| compound | symmetry | theory | calculated smallest direct gap [eV] |
|---|---|---|---|
| Pb3Sn3SeTe5 | P2/m | HISS | 0.221 |